DFT results

formula & space group & functional & result \\
\hline
Ge$_{2}$MgNiO$_{6}$ & #15 & r2SCAN+U & electrons per atom (filled shells, O 2p) 5.1; band centre from the valence band top (filled shells, O 2p) -2.89 eV \\
LaAg(SeO4)2 & P-3m1 & DFT (r2SCAN) & electrons per atom (filled shells, Se 4p) 1.4; band centre from the valence band top (filled shells, Se 4p) -5.84 eV; electrons per atom (filled shells, O 2p) 4.8; band centre from the valence band top (filled shells, O 2p) -2.74 eV \\
La3Ni2Rh7 & R-3m & DFT (r2SCAN) & electrons per atom (filled shells, La 5d) 2.2; band centre from the Fermi level (filled shells, La 5d) -2.54 eV; electrons per atom (filled shells, La 4f) 0.2; band centre from the Fermi level (filled shells, La 4f) -1.71 eV; electrons per atom (filled shells, Ni 3d) 8.8; band centre from the Fermi level (filled shells, Ni 3d) -1.66 eV \\
Mg$_{4}$Pt & #55 & DFT (r2SCAN) & electrons per atom (filled shells, Pt 5d) 9.5; band centre from the Fermi level (filled shells, Pt 5d) -3.53 eV \\
Co$_{4}$CuNb & #216 & DFT (r2SCAN) & electrons per atom (filled shells, Nb 4d) 4.5; band centre from the Fermi level (filled shells, Nb 4d) -2.98 eV; electrons per atom (filled shells, Co 3d) 7.8; band centre from the Fermi level (filled shells, Co 3d) -2.92 eV; electrons per atom (filled shells, Cu 3d) 9.7; band centre from the Fermi level (filled shells, Cu 3d) -3.11 eV \\
Cl$_{6}$KLiPu & #163 & r2SCAN+U & electrons per atom (filled shells, K 3p) 6.0; band centre from the valence band top (filled shells, K 3p) -11.32 eV; electrons per atom (filled shells, Pu 6d) 2.2; electrons per atom (filled shells, Pu 5f) 4.8; band centre from the valence band top (filled shells, Pu 5f) -1.51 eV; electrons per atom (filled shells, Cl 3p) 5.4 \\
rhenium pentabromide & #2 & r2SCAN+rVV10 & electrons per atom (filled shells, Re 5d) 5.1; band centre from the Fermi level (filled shells, Re 5d) -3.55 eV; electrons per atom (filled shells, Br 4p) 5.2; band centre from the Fermi level (filled shells, Br 4p) -2.74 eV \\
LaLuS$_{3}$ & #63 & DFT (r2SCAN) & electrons per atom (filled shells, La 5d) 1.7; electrons per atom (filled shells, La 4f) 0.2; band centre from the valence band top (filled shells, La 4f) -1.74 eV; electrons per atom (filled shells, Lu 5d) 1.9; electrons per atom (filled shells, Lu 4f) 14; band centre from the valence band top (filled shells, Lu 4f) -4.09 eV \\
F$_{2}$H$_{5}$InN$_{2}$ & #14 & r2SCAN+rVV10 & electrons per atom (filled shells, H 1s) 0.4; band centre from the valence band top (filled shells, H 1s) -5.62 eV; electrons per atom (filled shells, F 2p) 5.6; band centre from the valence band top (filled shells, F 2p) -2.44 eV \\
SbO(SO4) & P-1 & DFT (r2SCAN) & electrons per atom (filled shells, Sb 5s) 1.3; band centre from the valence band top (filled shells, Sb 5s) -6.66 eV; electrons per atom (filled shells, Sb 5p) 1.1; band centre from the valence band top (filled shells, Sb 5p) -6.40 eV; electrons per atom (filled shells, S 3p) 1.2; band centre from the valence band top (filled shells, S 3p) -7.58 eV \\
Ir$_{3}$MnTi$_{4}$ & #139 & DFT (r2SCAN) & electrons per atom (filled shells, Ti 3d) 2.8; band centre from the Fermi level (filled shells, Ti 3d) -3.07 eV; electrons per atom (filled shells, Mn 3d) 6.0; band centre from the Fermi level (filled shells, Mn 3d) -1.85 eV; electrons per atom (filled shells, Ir 5d) 7.9; band centre from the Fermi level (filled shells, Ir 5d) -4.09 eV \\
Au$_{3}$GaSn & #12 & DFT (r2SCAN) & electrons per atom (filled shells, Au 5d) 9.6; band centre from the Fermi level (filled shells, Au 5d) -4.94 eV; electrons per atom (filled shells, Ga 4s) 1.4; band centre from the Fermi level (filled shells, Ga 4s) -6.67 eV; electrons per atom (filled shells, Ga 4p) 2.3; band centre from the Fermi level (filled shells, Ga 4p) -4.07 eV \\